Calculated properties

| crystal | space group | functional | result |
|---|---|---|---|
| Hf₃ZrC₄ | R3̄m, #166 | Ziman's formula (on r²SCAN's electron-phonon coupling, with PBEsol's spin-orbit correction) | rise of the phonon-limited resistivity with temperature at 300 K 0.508 % per K |
| GeSi₂O₆ | P2₁2₁2₁, #19 | hybrid DFT (HSE06) | theoretical least direct gap 6.62 eV |